Computed values

PBE gives T′-La2PdO4 (space group I4/mmm) (at 2 GPa) (remark: doubtful) a near-Fermi-level density of states (DOS, window half-width ≈ 0.2 eV) of 0.346 states/eV per atom.
PBE predicts that Pt2Ge (space group P63/mmc) has a near-Fermi-level density of states (DOS, window half-width ≈ 0.2 eV) of 0.532 states/eV per atom.
revTPSS predicts that Nb3Mo3Al2 (space group Pmm2) (+1.6% [100] uniaxial strain, lateral dimensions fixed) has a near-Fermi-level density of states (DOS, window half-width ≈ 0.2 eV) of 0.938 states/eV per atom.
SCAN gives L12 NiAu3 (space group Pm-3m) (remark: doubtful) a near-Fermi-level density of states (DOS, window half-width ≈ 0.2 eV) of 0.653 states/eV per atom and a Fermi velocity averaged over the Fermi surface of 5.004 10⁵ m/s.
r²SCAN gives a sheet of TbLaTe6 a near-Fermi-level density of states (DOS, window half-width ≈ 0.2 eV) of 0.227 states/eV per atom, a spin polarization near the Fermi level of -11.70 % and a maximum local spin moment of 5.969 μ_B.
vdW-DF-cx predicts that PtCu3Sn4 (space group P2/m) (-1% biaxial strain in the (010) plane) (remark: doubtful) has a near-Fermi-level density of states (DOS, window half-width ≈ 0.2 eV) of 0.352 states/eV per atom.
r2SCAN+rVV10 gives LiAlPBr (space group R3m) a near-Fermi-level density of states (DOS, window half-width ≈ 0.2 eV) of 0.218 states/eV per atom and a Fermi velocity averaged over the Fermi surface of 2.396 10⁵ m/s.
r²SCAN predicts that Ba2PbMoO6 (space group P4/mmm) has a near-Fermi-level density of states (DOS, window half-width ≈ 0.2 eV) of 0.270 states/eV per atom, a spin polarization near the Fermi level of 69.27 % and a maximum local spin moment of 0.481 μ_B.
PBEsol gives LiScVS4 (space group P2/m) (with the lattice vectors of LiScNbS4) a near-Fermi-level density of states (DOS, window half-width ≈ 0.2 eV) of 0.570 states/eV per atom, a spin polarization near the Fermi level of 94.71 % and a maximum local spin moment of 1.056 μ_B.
PBE predicts that AlMoRuAu (space group F-43m) (pressurized to 2 GPa) has a near-Fermi-level density of states (DOS, window half-width ≈ 0.2 eV) of 0.814 states/eV per atom and a Fermi velocity averaged over the Fermi surface of 2.270 10⁵ m/s.
LAK predicts that In5NAs4 (space group R3m) has a near-Fermi-level density of states (DOS, window half-width ≈ 0.2 eV) of 0.057 states/eV per atom.
RPBE predicts that zincblende Sn0.5Ge0.5 (-3% isotropic strain within the (001) plane) has a near-Fermi-level density of states (DOS, window half-width ≈ 0.2 eV) of 0.058 states/eV per atom, a strain energy per atom of 13.43 meV per atom and a ⟨σ∥⟩ (tension positive) of -2.436 GPa.
SCAN predicts that CoFeN2 (space group P-4m2) has a near-Fermi-level density of states (DOS, window half-width ≈ 0.2 eV) of 0.598 states/eV per atom and a Fermi velocity averaged over the Fermi surface of 3.257 10⁵ m/s.
r2SCAN+rVV10 predicts that HgSiBi2 (space group P3m1) has a near-Fermi-level density of states (DOS, window half-width ≈ 0.2 eV) of 0.476 states/eV per atom and a Fermi velocity averaged over the Fermi surface of 4.707 10⁵ m/s.
PBE gives TlFeO3 (space group R-3c) (-1% isotropic strain within the (10-10) plane) a near-Fermi-level density of states (DOS, window half-width ≈ 0.2 eV) of 0.486 states/eV per atom, a spin polarization near the Fermi level of -48.51 %, a maximum local spin moment of 2.743 μ_B, a strain energy per atom of 1.869 meV per atom and a ⟨σ∥⟩ (tension positive) of -2.338 GPa.
PBE predicts that Pt5NiGe3Si (space group Amm2) has a near-Fermi-level density of states (DOS, window half-width ≈ 0.2 eV) of 0.404 states/eV per atom.
GFN1-xTB (tight binding) gives an isolated sheet of NbMo2S4TeSe a near-Fermi-level density of states (DOS, window half-width ≈ 0.2 eV) of 0.492 states/eV per atom.
PBEsol gives MnFeCo3Pt3 (space group P4mm) a near-Fermi-level density of states (DOS, window half-width ≈ 0.2 eV) of 1.018 states/eV per atom, a spin polarization near the Fermi level of -36.66 % and a maximum local spin moment of 3.345 μ_B.
SCAN predicts that MgSiAs2 (space group R-3m) has a near-Fermi-level density of states (DOS, window half-width ≈ 0.2 eV) of 0.361 states/eV per atom and a Fermi velocity averaged over the Fermi surface of 6.753 10⁵ m/s.
LDA gives KIn2CP (space group P4mm) (remark: doubtful: it relaxed to a cell whose proportions differ from the given one's by over 8%) a near-Fermi-level density of states (DOS, window half-width ≈ 0.2 eV) of 0.253 states/eV per atom.
LDA gives Ag5CuSb2 (space group Pmm2) a near-Fermi-level density of states (DOS, window half-width ≈ 0.2 eV) of 0.267 states/eV per atom.
PBE gives Na4CdTl3 (space group P-4m2) (-3% isotropic strain within the (100) plane) a near-Fermi-level density of states (DOS, window half-width ≈ 0.2 eV) of 0.274 states/eV per atom, a strain energy per atom of 7.253 meV per atom and a ⟨σ∥⟩ (tension positive) of -1.516 GPa.
PW91 gives La2Co2AlAs (space group P4mm) (+1.5% biaxial strain in the (001) plane) a near-Fermi-level density of states (DOS, window half-width ≈ 0.2 eV) of 0.667 states/eV per atom, a spin polarization near the Fermi level of -0.33 % and a maximum local spin moment of 0.684 μ_B.
PBE gives CoPd3GeSi3 (space group Pm) (pressurized to 4 GPa) a near-Fermi-level density of states (DOS, window half-width ≈ 0.2 eV) of 0.291 states/eV per atom.
LDA predicts that Ag5CuSn2 (space group Pm) (remark: doubtful: the k-mesh, or the interpolation on it, may be too coarse) has a near-Fermi-level density of states (DOS, window half-width ≈ 0.2 eV) of 0.278 states/eV per atom.
PBE+D3(BJ) gives AgPbAlAs2 (space group Pmmm) a near-Fermi-level density of states (DOS, window half-width ≈ 0.2 eV) of 0.411 states/eV per atom.
PBE gives Nb3Mo3PtAl (space group Pmm2) (uniaxially strained by -1% along [100]) a near-Fermi-level density of states (DOS, window half-width ≈ 0.2 eV) of 1.142 states/eV per atom.
PBEsol gives TiAl2 (space group Cmmm) (+1.5% biaxial strain in the (001) plane, other dimensions held) a near-Fermi-level density of states (DOS, window half-width ≈ 0.2 eV) of 0.459 states/eV per atom, a strain energy per atom of 5.513 meV per atom and a ⟨σ∥⟩ (tension positive) of 3.849 GPa.
PBE+SOC gives Lu4PtAuAg2 (space group R-3m) a near-Fermi-level density of states (DOS, window half-width ≈ 0.2 eV) of 0.531 states/eV per atom.
r²SCAN predicts that alpha-WB (uniaxially strained by -1% along [110]) (remark: doubtful: the average over energy may be far from the value at the Fermi level itself, and can even change the other way) has a near-Fermi-level density of states (DOS, window half-width ≈ 0.2 eV) of 0.285 states/eV per atom.
LDA gives CrMnTe2 (space group Pmma) (orthorhombic Pmma input geometry) a near-Fermi-level density of states (DOS, window half-width ≈ 0.2 eV) of 0.824 states/eV per atom, a spin polarization near the Fermi level of -14.76 % and a maximum local spin moment of 3.502 μ_B.
LDA gives CoNiSnSi (space group P4mm) (on the lattice of CoNiGeSi) (remark: doubtful) a near-Fermi-level density of states (DOS, window half-width ≈ 0.2 eV) of 0.447 states/eV per atom.